Calculated properties

We ran PBEsol on Al₈P₇As (Pm, monoclinic) and found that its computed max. energy gap near E_F is 1.282 eV and its computed E_LUMO − E_HOMO is 1.282 eV.